SiH3CH3 adsorbed on Si-terminated MnP-type RhSi(011) (axes b < a < c) precovered with 4.4 PF3 per nm² (1.58 nm² cell) was studied in rev-vdW-DF2 (remark: this method missed its lab check on clean surfaces), where its adsorption energy (negative values indicate binding) equals -0.30 eV.
Within r2SCAN+rVV10, the band of the Al-O stretch of O bonded to Al, C and two Mo (mixed with the skeletal bend at O bonded to Al, C and two Mo; skeletal bend at Mo bonded to Al, 10 Mo and O; the higher in wavenumber of 2 such; one mode per cell) at the reacting site after the step AlMe2(OiPr) → AlMe(OiPr)* + Me* on adsorbate-free Mo(110) (1.1 nm² supercell) (remark: such values missed their lab check in r2SCAN+rVV10; the product may have lower forms) is found to have a harmonic frequency of 483 cm^-1 and an ω_harm (D in place of H) of 443 cm^-1.
Si migration by the vacancy mechanism in Nb4N3 in I4/mmm (on Nb's site, paired with a vacancy of Nb) was studied in DFT-r2SCAN (remark: not checked against measurements; activation energies built on it missed their lab check), where its activation energy for migration within the (001) plane equals 3.62 eV, its upper bound on the migration barrier for three-dimensional diffusion equals 3.96 eV and its highest saddle-point energy for solute jumps, relative to the most stable solute–vacancy pair equals 2.15 eV.
Be on Ga's site next to Be on Ga's site in wurtzite GaN in P63mc (charge -1, spin 1/2, about Cs symmetry, nucleus: Be with 3 N at 1.70 to 1.72 Å, part of the defect, 2.71 Å from the atom with the most spin) was studied in r2SCAN on HSE06 geometries, where its ⁹Be Fermi contact parameter equals 1.81 MHz, its ⁹Be anisotropic hyperfine parameter b (A∥ = a + 2b) equals -0.54 MHz, its e²qQ/h (⁹Be) equals 2.04 MHz and its ∫(ρ↑ − ρ↓) dV over the atom's Voronoi cell equals 0.008 electrons.
Within PW6B95-D3(BJ)//ωB97X-D3(BJ), the gas-phase abstraction V(N(CH3)2)4 + CH3 → V(CH3NCH2)(N(CH3)2)3 + CH4 (remark: the same calculation in ωB97M-V missed its lab check on activation energies) is found to have an activation enthalpy ΔH‡ at 298 K for the triplet pathway from isolated reactants of 15.8 kJ/mol.
Within RPBE//r2SCAN+rVV10, the reaction O-Ge(OMe)3* + H2O → O-Ge(OH)(OMe)2* + MeOH (co-reactant's ligand exchange; following O-H* + Ge(OMe)4 → O-Ge(OMe)3* + MeOH; the grafted Ge is bonded to one O of the surface) on low-cristobalite SiO₂(101) carrying 4.9 single (Q³) SiOH groups per 100 Å² (1.63 nm² surface cell) (remark: r2SCAN+rVV10 missed its lab check on barriers; a higher saddle may lie on the way) is found to have an activation barrier, largest rise from a minimum to a saddle of 1.03 eV, a transition state energy E_TS referenced to the non-interacting reactants of 0.64 eV, a barrier of the reverse reaction (largest minimum-to-saddle energy rise) of 0.95 eV and an overall activation energy (maximum energy increase from any state to any later state, including desorption) of 1.03 eV.
Within HSE06 on r2SCAN+rVV10 geometries, a (001) superlattice of rock-salt MgO and ZnO (2 and 2 cation planes in turn, stress-free) (remark: not checked against measurements) is found to have an E − [0.5 E(rs-MgO) + 0.5 E(wz-ZnO)] of 132.8 meV per formula unit.
CeO₂ in Fm3̄m (cubic fluorite phase, [100] tensile loading, zero lateral and shear stresses) was studied in DFT-r2SCAN (remark: run without spin, though a magnetic state lies lower at the highest stress; past the first instability in r2SCAN), where its lowest vibrational frequency of a small supercell strained 7.5% in tension (rigid translations removed, imaginary shown as negative) equals -2.91 THz, its lowest vibrational frequency of a small supercell strained 10% in tension (rigid translations removed, imaginary shown as negative) equals -4.56 THz, its lowest vibrational frequency of a small supercell strained 15% in tension (rigid translations removed, imaginary shown as negative) equals -6.87 THz, its lowest vibrational frequency of a small supercell strained 25% in tension (rigid translations removed, imaginary shown as negative) equals -10.07 THz and its lowest vibrational frequency of a small supercell strained 37.5% in tension (rigid translations removed, imaginary shown as negative) equals -12.49 THz.
Within harmonic transition-state theory on rev-vdW-DF2, HCOOH(ads) → COOH(ads) + H(ads) on Ru(101̄5) at a C₂H₅ precoverage of 5.9 nm⁻² (1.35 nm² surface supercell) (remark: this method missed its lab check on clean surfaces' barriers; the layer rearranges into a higher form than its reference, and a lower one may exist; the layer has a lower arrangement that the search missed; the search may have missed a lower arrangement of the layer) is found to have a log10 of the forward rate coefficient in s⁻¹ at 200 °C of 5.9, a log10 of the forward rate coefficient in s⁻¹ at 300 °C of 7.0 and a log10 of the forward rate coefficient in s⁻¹ at 400 °C of 7.9.
Within DFT-PBEsol, a random distribution of B on the Al sublattice of NiAl in Pm3̄m (c = 2.8/100 per lattice site, or 6% relative to Al sites only) (remark: many defects may have changed form on relaxing) is found to have a Fermi-level DOS per atom of 0.38 states/(eV atom).
Within r2SCAN ΔSCF on r2SCAN+rVV10 geometries, a surface O atom (bonded to 2 Hf, and to Cu of the adsorbate; 0.7 Å below the adsorbate-free surface's top heavy atom) beside the adsorbed product of the step O-H* + Cu(hfac)(vtms) → O-Cu(vtms)* + Hhfac (vtms = vinyltrimethylsilane) on monoclinic HfO₂(1̄11) hydroxylated to 2.3 bridged and 2.3 terminal OH groups/nm² (adsorption density 0.76 nm⁻²) (remark: its lab check passed, but had no case like this; the product may have lower forms; less sure, as electrons probably drifted into a level that the hole pulls down) is found to have an O 1s core-level binding energy (CLBE, from the surface's pre-adsorption vacuum level, aligned to one measured peak) of 534.87 eV, a binding energy offset of the oxygen 1s photoemission peak from the substrate's own peak of -0.33 eV and a final-state term of ΔE_B(O 1s) relative to the substrate peak of 0.02 eV.
Within DFT-HSE06, a phosphorus dopant on a nitrogen site (P_N) in AlN (spin state with total moment 0 μB for defect charge +4 and 1 μB for defect charge +3) (remark: it has rearranged away from the named sites; the same atoms are lower as another defect; a lower electronic state was found; an unsure charge correction; such values missed their lab check) is found to have a structural relaxation energy of the q = +4 state from the atomic positions of the q = +3 state of 1.33 eV and a structural relaxation energy of the q = +3 state from the atomic positions of the q = +4 state of 2.61 eV.